{"formula": "GaSb3Se3Te3", "sg": "Pm", "xc": "HSE06 hybrid DFT", "remark": "doubtful: so small a gap may close between the k-points", "calculated energy band gap [eV]": 0.08}
{"formula": "In2GaN3", "sg": "P-3m1", "case": "+1.5% uniaxial strain along [0001]", "xc": "AM05", "calculated energy band gap [eV]": 0.28}